Calculated properties

rev-vdW-DF2 gives the band of the twist of CH2 bonded to C and N (mixed with the wag of CH2 bonded to C and N; the higher in wavenumber of 2 such; one mode per cell) at the reacting site before the step O-H* + (O)2Hf(NEtMe)2* → (O)3Hf(NEtMe)* + HNEtMe (earlier: Hf(NEtMe)4 binds at O-H and loses NEtMe as HNEtMe, then the grafted group loses NEtMe as HNEtMe to another O-H) on amorphous SiO2 with 4.1 OH per nm² (1.5 nm² cell) (remark: not checked against measurements; one small patch, and a learned potential made the glass) an infrared band strength per cell for out-of-plane polarisation of 0.6 km/mol.